According to rev-vdW-DF2, H2O adsorbed on Si-terminated NiSi2(111) precovered with 15.6 Si per nm² (1.15 nm² cell) has an O-H bond length of the adsorbed species of 0.98 Å.

At the rev-vdW-DF2 level, H2O adsorbed on the (111) surface of Ir precovered with 2.5 Me-amd per nm² (1.61 nm² cell, Me-amd: N,N'-dimethylacetamidinate) shows an O-H bond length of the adsorbed species of 0.98 Å.